Simulation summary

According to GGA-PBE, Pd3Fe (space group Pm-3m) (keeping the Co3Fe lattice) has a θD from the mean sound velocity of 520.3 K.

At the GGA-PBE level, TiMoRu2 (space group P4/mmm) shows a θD from the mean sound velocity of 443.1 K.

At the r²SCAN level, SnS (space group Pnma) (remark: doubtful: it relaxed to a cell whose proportions differ from the given one's by over 8%) shows a θD from the mean sound velocity of 215.7 K. When it is measured, the Debye temperature is 270 K (orthorhombic, 80 K).

According to GGA-PBE, lithium thiogallate (space group R-3m) has a θD from the mean sound velocity of 427.0 K.